We ran DFT-r2SCAN on delta-vanadyl phosphate (+2% uniaxial strain parallel to [001]) (remark: without LO-TO splitting) and found that its top optical phonon is 1206 cm⁻¹. When Cu2NiSn (P4/mmm) (-3% uniaxial strain parallel to [110]) is calculated with CHGNet 0.3.0 (machine-learned potential) (remark: without LO-TO splitting), the top optical phonon is 194 cm⁻¹. We ran DFT-PBEsol on SrCu3 (R-3m) (remark: without LO-TO splitting) and found that its top optical phonon is 238 cm⁻¹. We ran DFT-r2SCAN on CaAuAs (P-6m2) (remark: without LO-TO splitting) and found that its top optical phonon is 183 cm⁻¹.